First-principles data

With r2SCAN, we obtain for the (11-20) 180° domain wall in R3c LiNbO3 (the Y wall) a wall width 2ξ of a tanh profile of 2.6 Å.